Computed values

r2SCAN+U predicts that YVO3 (C2/c) has a highest phonon frequency ω_max of 713 cm^-1, a maximum ωLO(Γ) of 712 cm^-1, a phonon band centre of 348 cm^-1, a TD derived from the average phonon frequency of 667 K, a maximum phonon gap of 22 cm^-1 and a vibrational zero-point energy of 64.6 meV atom⁻¹.